MnZn4S5 in P3m1 by LDA → largest atomic spin magnetic moment 4.437 μB
KMn2O3 in R-3m by PBE+U → largest atomic spin magnetic moment 4.600 μB